compound; space group; theory; result
CaRhO3; Cmcm; r2SCAN meta-GGA; "mean Bader charge (Ca) 1.59 e; mean Bader charge (Rh) 1.57 e; mean Bader charge (O) -1.05 e"
Bi4MnSe7; Cm; r²SCAN+rVV10; "mean Bader charge (Bi) 1.14 e; mean Bader charge (Mn) 1.18 e; mean Bader charge (Se) -0.82 e"
C32H24N2O2; P-1; r²SCAN+rVV10; "mean Bader charge (C) 0.11 e; mean Bader charge (H) 0.05 e; mean Bader charge (O) -1.15 e; mean Bader charge (N) -1.28 e"
Zr4CoRu3; P4/mmm; r2SCAN meta-GGA; "mean Bader charge (Zr) 1.50 e; mean Bader charge (Co) -1.24 e; mean Bader charge (Ru) -1.58 e"
CaMgPt; P-62m; r2SCAN meta-GGA; "mean Bader charge (Ca) 1.35 e; mean Bader charge (Mg) 1.42 e; mean Bader charge (Pt) -2.77 e"
lepidocrocite (FeO2H); Cmcm; r²SCAN+U; "mean Bader charge (Fe) 1.93 e; mean Bader charge (O) -1.29 e; mean Bader charge (H) 0.64 e"
V5Mn4Ga; P4/mmm; r2SCAN meta-GGA; "mean Bader charge (V) 0.61 e; mean Bader charge (Mn) -0.56 e; mean Bader charge (Ga) -0.79 e"
Y4Mg3Ru2; P2/m; r2SCAN meta-GGA; "mean Bader charge (Y) 1.28 e; mean Bader charge (Mg) 0.13 e; mean Bader charge (Ru) -2.75 e"
Cs3Ce2AcTe6; C2/m; r²SCAN+rVV10; "mean Bader charge (Cs) 0.76 e; mean Bader charge (Ce) 1.73 e; mean Bader charge (Ac) 1.92 e; mean Bader charge (Te) -1.28 e"
ScPt3Ge2; C2/m; r2SCAN meta-GGA; "mean Bader charge (Sc) 1.71 e; mean Bader charge (Pt) -0.85 e; mean Bader charge (Ge) 0.41 e"
VMnAs; P4/nmm; r2SCAN meta-GGA; "mean Bader charge (V) 0.71 e; mean Bader charge (Mn) 0.70 e; mean Bader charge (As) -1.41 e"
K2UBr2Cl4; C2/m; r²SCAN+U; "mean Bader charge (K) 0.89 e; mean Bader charge (U) 2.37 e; mean Bader charge (Br) -0.69 e; mean Bader charge (Cl) -0.69 e"
C4H12AgCsN2O8S4; C2/c; r²SCAN+rVV10; mean Bader charge (S) 3.14 e
SrTaO2N; C2221; r2SCAN meta-GGA; "mean Bader charge (Sr) 1.60 e; mean Bader charge (Ta) 2.83 e; mean Bader charge (O) -1.38 e; mean Bader charge (N) -1.67 e"
RbSrScF6; Imma; r2SCAN meta-GGA; "mean Bader charge (Rb) 0.93 e; mean Bader charge (Sr) 1.73 e; mean Bader charge (Sc) 2.23 e; mean Bader charge (F) -0.81 e"
ZrTi2Pd4As4; Pm; r2SCAN meta-GGA; "mean Bader charge (Zr) 1.73 e; mean Bader charge (Ti) 1.46 e; mean Bader charge (Pd) -0.44 e; mean Bader charge (As) -0.72 e"